Crystal; Space group; Case; Method; Remark; Result
cubic Ag3O4P; -; holes; HSE06 + SOC; -; "thermopower at 600 K for a doping level of 1e+18 cm⁻³ 742 μV/K; thermopower at 600 K for a doping level of 1e+19 cm⁻³ 544 μV/K; thermopower at 600 K for a doping level of 1e+20 cm⁻³ 348 μV/K; thermopower at 600 K for a doping level of 1e+21 cm⁻³ 165 μV/K"
N3ScW; P21/m; conduction electrons; r²SCAN + SOC; -; "thermopower at 600 K for a doping level of 1e+18 cm⁻³ -570 μV/K; thermopower at 600 K for a doping level of 1e+19 cm⁻³ -374 μV/K; thermopower at 600 K for a doping level of 1e+20 cm⁻³ -193 μV/K; thermopower at 600 K for a doping level of 1e+21 cm⁻³ -94 μV/K"
PbP7; P21/c; electrons; r²SCAN + SOC; The undoped crystal's own electrons and holes change the coefficient by 10 μV/K or more up to 10¹⁹ per cm³ at 900 K, and the second set's often at heavier doping and lower temperature too. Those values hang on the gap, and on giving electrons and holes the same relaxation time. r2SCAN usually makes a gap too narrow. HSE06 gives these bands a gap of 1.21 eV; "thermopower at 600 K for a doping level of 1e+18 cm⁻³ -648 μV/K; thermopower at 600 K for a doping level of 1e+19 cm⁻³ -451 μV/K; thermopower at 600 K for a doping level of 1e+20 cm⁻³ -258 μV/K; thermopower at 600 K for a doping level of 1e+21 cm⁻³ -94 μV/K"
Sr(OH)Cl; P63mc; electrons; HSE06 + SOC; -; "thermopower at 600 K for a doping level of 1e+18 cm⁻³ -469 μV/K; thermopower at 600 K for a doping level of 1e+19 cm⁻³ -274 μV/K; thermopower at 600 K for a doping level of 1e+20 cm⁻³ -107 μV/K"
O6Sn2Ti; P42/mnm; conduction electrons; r²SCAN + SOC; -; "thermopower at 600 K for a doping level of 1e+18 cm⁻³ -613 μV/K; thermopower at 600 K for a doping level of 1e+19 cm⁻³ -415 μV/K; thermopower at 600 K for a doping level of 1e+20 cm⁻³ -226 μV/K; thermopower at 600 K for a doping level of 1e+21 cm⁻³ -93 μV/K"
As2SeTe2; R-3m; conduction electrons; r²SCAN + SOC; The undoped crystal's own electrons and holes change the coefficient by 10 μV/K or more up to 10¹⁸ per cm³ at 600 K and up to 10¹⁹ at 900 K, and the second set's often at heavier doping and lower temperature too. Those values hang on the gap, and on giving electrons and holes the same relaxation time. r2SCAN usually makes a gap too narrow. HSE06 gives these bands a gap of 0.62 eV; "thermopower at 600 K for a doping level of 1e+18 cm⁻³ -347 μV/K; thermopower at 600 K for a doping level of 1e+19 cm⁻³ -286 μV/K; thermopower at 600 K for a doping level of 1e+20 cm⁻³ -167 μV/K; thermopower at 600 K for a doping level of 1e+21 cm⁻³ -102 μV/K"
As4MgSn2Zn; I-4; holes; r²SCAN + SOC; The undoped crystal's own electrons and holes change the coefficient by 10 μV/K or more up to 10¹⁹ per cm³ at 900 K, and the second set's often at heavier doping and lower temperature too. Those values hang on the gap, and on giving electrons and holes the same relaxation time. r2SCAN usually makes a gap too narrow. HSE06 gives these bands a gap of 0.93 eV; "thermopower at 600 K for a doping level of 1e+18 cm⁻³ 567 μV/K; thermopower at 600 K for a doping level of 1e+19 cm⁻³ 380 μV/K; thermopower at 600 K for a doping level of 1e+20 cm⁻³ 201 μV/K; thermopower at 600 K for a doping level of 1e+21 cm⁻³ 83 μV/K"
Mg5Se4Te; I-4m2; holes; r²SCAN + SOC; -; "thermopower at 600 K for a doping level of 1e+18 cm⁻³ 699 μV/K; thermopower at 600 K for a doping level of 1e+19 cm⁻³ 500 μV/K; thermopower at 600 K for a doping level of 1e+20 cm⁻³ 302 μV/K; thermopower at 600 K for a doping level of 1e+21 cm⁻³ 100 μV/K"